[r2SCAN meta-GGA] K2NaAlO3 in C2/m, #12: magnetic moment = 0.00 μB per atom
[r2SCAN meta-GGA] SnP2O7 in P63/m, #176: magnetic moment = 0.00 μB per atom